Computed values

| Crystal | Symmetry | Functional | Calculated band gap with spin-orbit coupling [eV] |
|---|---|---|---|
| BaInSn2 | Pnma | r²SCAN | 0.00 |
| monoclinic AuSn3P (gold tin phosphide) | P21/m, #11 | r²SCAN+rVV10 | 0.00 |